{"formula": "Ga vacancy near the interface of SiO2 on the polar faces of GaN", "case": "3.9 Å into GaN from interface 2, N-polarity (000-1) face of GaN touching SiO2, 4 bonds to N", "xc": "TASK", "remark": "one site in one model; a metastable level in HSE06; the defect moves or rebonds away from this site; the same calculation in HSE06 missed its lab check", "(+1/0) charge transition level above the VBM of GaN [eV]": 0.06}
{"formula": "nitrogen vacancy with an added hydrogen atom near the interface of Al2O3 deposited on GaN(0001)", "case": "Al2O3/GaN interface 1, gallium-polar (0001) orientation of the GaN, 1.5 Å into the GaN", "xc": "TASK", "remark": "one site in one model; a metastable level in HSE06; includes a wider rearrangement of the stack; its depth differs with its charge; the same calculation in HSE06 missed its lab check", "(+1/0) charge transition level above the VBM of GaN [eV]": 1.18, "(-1/-2) charge transition level above the VBM of GaN [eV]": 2.93}